| formula | symmetry | method | formation energy from the elements [eV per atom] |
|---|---|---|---|
| PdBaO3 | P6_3mc, hexagonal | SevenNet-l3i5 (machine-learned potential) | -1.4 |